Ir2TiCa in P4/mmm by PBEsol (remark: without LO-TO splitting) => highest phonon wavenumber at q = 0 (without LO–TO splitting) 306 cm⁻¹
Pb3SrSe4 in Cmmm, using the SrPb3S4 cell parameters by HSE06 => theoretical VBM–CBM gap 0.84 eV